Fr2RbK3H6 in #8 by HSE06 hybrid DFT (remark: doubtful: it includes the strain energy of another functional's geometry) → enthalpy of mixing ΔH_mix from the P-3m1 end members FrK2H3 and FrRb2H3 1.689 meV per atom